First-principles data

Crystal	Theory	Remark	Result
NiSi2(111)/Cr2AlC(0001) interface	r2SCAN+rVV10	-	work of interfacial separation 4.10 J/m2; minimum distance across the interface d_min 2.27 Å; junction contact potential -0.17 eV
BaSiO3(001)/CrN(100) interface	r2SCAN+rVV10	-	work of interfacial separation 0.94 J/m2; minimum distance across the interface d_min 2.07 Å; interface dipole potential step ΔV -1.67 eV
Ag2ZnSnS4(001)/AlInP2(001) [zincblende (100)] interface	r2SCAN+rVV10	-	work of interfacial separation 1.39 J/m2; minimum distance across the interface d_min 2.42 Å; interface dipole potential step ΔV -0.40 eV
Fm-3m ZrN(100) on P21/c NdPO4(010)	r2SCAN+rVV10	this method failed a lab check: work of separation	work of interfacial separation 0.82 J/m2
amorphous Ga0.6Ti0.4O1.7 on monolayer WSe2	dielectric-dependent PBE0	a learned potential made the glass; this method failed its lab check	calculated band gap of the dielectric 5.566 eV
LiZnN(100) covered by MgGeN2(100)	r2SCAN+rVV10 with HSE06 band edges	-	Ev(MgGeN2) - Ev(LiZnN) -1.56 eV; Ec(MgGeN2) - Ec(LiZnN) 0.70 eV
MoSe2(0001)/Ba3As14(011) interface	r2SCAN+rVV10	-	work of interfacial separation 0.15 J/m2; minimum distance across the interface d_min 2.99 Å; interface dipole potential step ΔV 0.34 eV
BaTiO3/PbTiO3 interface grown on BaTiO3(001)	a dielectric-dependent hybrid with spin–orbit coupling	-	Ev(BaTiO3) - Ev(PbTiO3) -0.905 eV; calculated band gap of BaTiO3 3.187 eV; calculated band gap of PbTiO3 2.360 eV